| Compound | Symmetry | System | Theory | Remark | ²³Na quadrupolar coupling constant C_Q [MHz] | EFG asymmetry parameter η | N↑ − N↓ in the atom's Voronoi cell [electrons] | Integrated s spin density inside the atomic PAW sphere [electrons] | p-orbital spin population in the atom's PAW sphere [electrons] |
|---|---|---|---|---|---|---|---|---|---|
| monoclinic HfO2 | P21/c | Na on Hf's site, charge -2, spin 1/2, about C1 symmetry, nucleus: Na with 7 O at 2.20 to 2.45 Å, part of the defect, 2.36 Å from the atom with the most spin | HSE | this charge is never the stable one | 3.72 | 0.60 | 0.010 | 0.001 | 0.002 |